DFT results

hcp rhenium (P63/mmc, hexagonal), under biaxial strain of -0.75% in the (0001) plane | PET-OMAD-S (machine-learned potential) (remark: without LO-TO splitting) | highest Γ-point phonon frequency: 145 1/cm
CoNiCu (C2, monoclinic) | EAM (force field) | lowest zone-center optical phonon frequency (negative if imaginary): 130.0 1/cm
Co2GaO4 (I41/amd, tetragonal) | PBE+U | lattice parameter a: 5.888 Å | c: 8.492 Å
Hf2ZrTiS2Se6 (Cm), -1.5% biaxial strain in the (100) plane | r²SCAN+D3(BJ) | atomic volume: 23.2 Å3/atom
MgYLuGe2 (Cmmm, orthorhombic) | SevenNet-l3i5 (machine-learned potential) (remark: without LO-TO splitting) | highest Γ-point phonon frequency: 225 1/cm
BeAu2 (I4/mmm, tetragonal) | CHGNet 0.3.0 (machine-learned potential) (remark: doubtful: it relaxed to a cell whose proportions differ from the given one's by over 8%) | atomic volume: 15.2 Å3/atom
CuZr (Pm-3m, cubic) | GGA-PBE (remark: doubtful: it includes the strain energy of another functional's geometry) | formation energy per atom: -0.10 eV per atom
ordered ZnSe0.5Te0.5 (R3m, rhombohedral) | Stillinger-Weber (force field) | lowest zone-center optical phonon frequency (negative if imaginary): 76.20 1/cm
CoAg (P-6m2, hexagonal), -3.6% [1-100] uniaxial strain | EAM (force field) | E_strained − E_unstrained: 8.247 meV per atom | uniaxial tensile stress (negative in compression): -4.984 GPa
MnFeCo (I4mm, tetragonal) | r²SCAN | magnetic moment per atom: 2.53 μB per atom
Pb3TiZr2O9 (Cmmm, orthorhombic) | LAK (remark: doubtful: it includes the strain energy of another functional's geometry) | formation energy per atom: -2.74 eV per atom
Pt3Zn3Sn2 (Pm, monoclinic) | BLYP (remark: doubtful: it relaxed to a cell whose proportions differ from the given one's by over 8%) | atomic volume: 19.3 Å3/atom
cubic potassium aluminate | WC | compression modulus: 94 GPa
Hf2SiN4 (R3m, rhombohedral) | GGA-PBEsol | ρ_calc: 9.196 g/cc | ⟨dNN⟩: 1.867 Å | lattice parameter a: 6.432 Å | c: 13.34 Å | first-shell ⟨d⟩ at the Hf site: 2.176 Å
ordered Ge0.25Si0.75O2 (P3, trigonal), under biaxial strain of -1% in the (0001) plane | r²SCAN | lattice strain Δd/d0 of the (0001) planes: 0.252 %
CaZn2Cu3 (Cmmm) | SCAN (remark: doubtful: the k-mesh, or the interpolation on it, may be too coarse) | near-Fermi-level density of states (DOS, window half-width ≈ 0.2 eV): 0.438 states/eV per atom